First-principles data

compound & symmetry & method & remark & formation enthalpy [eV per atom] \\
\hline
rhombohedral B2BiKO6 & #148 & r²SCAN+D3(BJ) & doubtful: it includes the strain energy of another functional's geometry & -1.98 \\